Computed values

| crystal | symmetry | system | method | result |
|---|---|---|---|---|
| ordered PbSe0.5Te0.5 (010) surface | No. 26 | 22.6 Å film | PBEsol | WF 3.6 eV |
| Cs3OI | P63/mmc | - | PBE | lattice parameter along the a axis 8.323 angstrom; unit cell dimension c 7.340 angstrom; ρ 4.084 g/cm3; average nearest-neighbour interatomic distance 3.120 angstrom; I–neighbour distance averaged over the 12 closest atoms 4.336 angstrom |